Compound, Symmetry, Case, Method, Remark, Result
Ge2STe, Cm, +1.5% biaxial strain in the (100) plane, PBEsol, -, "energy relative to the unstrained structure 3.090 meV/atom; average in-plane normal stress (+ tensile, − compressive) 1.412 GPa"
tetragonal ordered Ga0.25Al0.75N, P-4m2, -3.6% biaxial strain parallel to (001), PET-OMAD-S+D3(BJ) (machine-learned potential), -, "energy relative to the unstrained structure 25.02 meV/atom; average in-plane normal stress (+ tensile, − compressive) -11.03 GPa"
orthorhombic Al2B4N3P3, C222, "ε = +3% along [100], all other strain components zero", PET-OMat-S (machine-learned potential), -, energy relative to the unstrained structure 10.83 meV/atom; tension-positive uniaxial stress 11.03 GPa
monoclinic Li3BrICl, Cc, -1.5% biaxial strain parallel to (100), PBEsol, -, "energy relative to the unstrained structure 1.292 meV/atom; average in-plane normal stress (+ tensile, − compressive) -0.559 GPa"
tetragonal BaTeSe2, P4mm, "(001) in-plane biaxial strain of +2%, no out-of-plane cell relaxation", BEEF-vdW, -, "energy relative to the unstrained structure 9.559 meV/atom; average in-plane normal stress (+ tensile, − compressive) 2.239 GPa"
tetragonal CaKRbH4, I4mm, under +5.4% shear between [001] and [100], PBEsol+D3(BJ), -, energy relative to the unstrained structure 1.910 meV/atom; shear stress component 0.602 GPa
orthorhombic Sc2Se2Te, Immm, +0.5% biaxial strain parallel to (100), AM05, -, "energy relative to the unstrained structure 0.419 meV/atom; average in-plane normal stress (+ tensile, − compressive) 0.506 GPa"
rhombohedral ordered Cd0.5Zn0.5Se, R3m, "(0001) in-plane biaxial strain of +2%, no out-of-plane cell relaxation", r2SCAN, -, "energy relative to the unstrained structure 7.185 meV/atom; average in-plane normal stress (+ tensile, − compressive) 2.349 GPa"
MgHgTe2, P-4m2, "+1% biaxial strain in the (001) plane, other dimensions held", r2SCAN, -, "energy relative to the unstrained structure 1.800 meV/atom; average in-plane normal stress (+ tensile, − compressive) 0.809 GPa"
Ga6AlAsSb6, Imm2, -0.5% uniaxial strain along [100], r2SCAN, -, energy relative to the unstrained structure 0.205 meV/atom; tension-positive uniaxial stress -0.472 GPa
cubic ZnS, -, under +4.5% shear between [110] and [001], r2SCAN+D3(BJ)-ATM, -, energy relative to the unstrained structure 6.166 meV/atom; shear stress component 2.269 GPa
rhombohedral ordered PbS0.25Se0.5Te0.25, R3m, "(11-20) in-plane biaxial strain of +3%, no out-of-plane cell relaxation", r2SCAN, -, "energy relative to the unstrained structure 13.13 meV/atom; average in-plane normal stress (+ tensile, − compressive) 2.082 GPa"
trigonal Mg2CaP2, P-3m1, uniaxially strained by -1.2% along [0001], PET-OMat-S (machine-learned potential), -, energy relative to the unstrained structure 0.862 meV/atom; tension-positive uniaxial stress -1.033 GPa
beta-BeO, -, "(001) in-plane biaxial strain of +2.4%, no out-of-plane cell relaxation", r2SCAN+rVV10, -, "energy relative to the unstrained structure 11.25 meV/atom; average in-plane normal stress (+ tensile, − compressive) 10.71 GPa"
chalcopyrite SnZnAs2, I-42d, uniaxially strained by -2.4% along [001], PBEsol+U, -, energy relative to the unstrained structure 2.640 meV/atom; tension-positive uniaxial stress -1.376 GPa
monoclinic CaBa2O3, C2/c, under +3.6% shear between [001] and [010], PBEsol, -, energy relative to the unstrained structure 1.881 meV/atom; shear stress component 0.840 GPa
wurtzite ZnTe, P63mc, "(0001) in-plane biaxial strain of +2.4%, no out-of-plane cell relaxation", PET-OMat-S (machine-learned potential), -, "energy relative to the unstrained structure 10.52 meV/atom; average in-plane normal stress (+ tensile, − compressive) 2.280 GPa"
orthorhombic ordered Hf0.5Ti0.5Ge2, Amm2, "(001) in-plane biaxial strain of +2.4%, no out-of-plane cell relaxation", PET-OMat-S (machine-learned potential), -, "energy relative to the unstrained structure 15.38 meV/atom; average in-plane normal stress (+ tensile, − compressive) 5.647 GPa"
WO3, P4/nmm, -1.2% biaxial strain in the (100) plane, MS-PBEl, -, "energy relative to the unstrained structure 3.371 meV/atom; average in-plane normal stress (+ tensile, − compressive) -2.860 GPa"
CaSr3S4, P4/mmm, "+3% biaxial strain in the (100) plane, other dimensions held", r2SCAN+D3(BJ)-ATM, -, "energy relative to the unstrained structure 18.54 meV/atom; average in-plane normal stress (+ tensile, − compressive) 3.536 GPa"
D03 AlCu3, -, uniaxially strained by +1% along [001], r2SCAN, "doubtful: the k-mesh, or the interpolation on it, may be too coarse", energy relative to the unstrained structure 0.383 meV/atom; tension-positive uniaxial stress 0.638 GPa
trigonal ordered GaTe0.5S0.5, P-3m1, under +6.75% shear between [1-100] and [0001], PET-OMat-S+D3(BJ) (machine-learned potential), -, energy relative to the unstrained structure 1.526 meV/atom; shear stress component -0.016 GPa
tetragonal Cu2SrTe2, I4/mmm, uniaxially strained by -2.4% along [100], PBEsol, -, energy relative to the unstrained structure 4.131 meV/atom; tension-positive uniaxial stress -2.313 GPa
SnSi7, R3, +4.5% biaxial strain in the (0001) plane, HSE06, -, "energy relative to the unstrained structure 37.98 meV/atom; average in-plane normal stress (+ tensile, − compressive) 6.604 GPa"
cubic Al4N3P, P-43m, +0.75% biaxial strain parallel to (001), vdW-DF-cx, -, "energy relative to the unstrained structure 0.852 meV/atom; average in-plane normal stress (+ tensile, − compressive) 1.429 GPa"
tetragonal PbO2, I41/amd, -3% biaxial strain parallel to (100), PBEsol, -, "energy relative to the unstrained structure 19.46 meV/atom; average in-plane normal stress (+ tensile, − compressive) -6.837 GPa"
orthorhombic AgK2Sb, Cmcm, uniaxially strained by -0.75% along [100], WC, -, energy relative to the unstrained structure 0.223 meV/atom; tension-positive uniaxial stress -0.289 GPa
CaTi2O4-type Al2MgO4, -, uniaxially strained by -0.5% along [001], PBEsol, -, energy relative to the unstrained structure 0.239 meV/atom; tension-positive uniaxial stress -1.791 GPa
orthorhombic ordered Ge0.5Si4.5C, Pmm2, "ε = +2.4% along [100], all other strain components zero", GFN1-xTB (tight binding), -, energy relative to the unstrained structure 6.357 meV/atom; tension-positive uniaxial stress 4.639 GPa
tetragonal SnMgCuAgTe4, I-4, "ε = +2% along [001], all other strain components zero", r2SCAN, -, energy relative to the unstrained structure 2.215 meV/atom; tension-positive uniaxial stress 1.107 GPa
CdI2-type HfSe2, -, -0.75% biaxial strain parallel to (0001), r2SCAN+D3(BJ), -, "energy relative to the unstrained structure 1.421 meV/atom; average in-plane normal stress (+ tensile, − compressive) -1.154 GPa"
3R-MoS2, R3m, +3.6% shear strain between [1-100] and [0001], r2SCAN+D3(BJ), -, energy relative to the unstrained structure 1.411 meV/atom; shear stress component 0.741 GPa